First-principles data

Ag3Y2LaMg3 in Amm2 | r2SCAN meta-GGA | energy of formation: -0.29 eV per atom
BaCu2P4 in Fddd | r2SCAN-L (remark: doubtful: it includes the strain energy of another functional's geometry) | energy of formation: -0.37 eV per atom